Simulation summary

- zinc-blende gallium(III) phosphide, gallium-site niobium: r2SCAN (remark: this charge state isn't settled) nearest-neighbor Nb-P distance (charge state -1) 2.44 Å, off-centre displacement of the Nb atom at charge -1 0.10 Å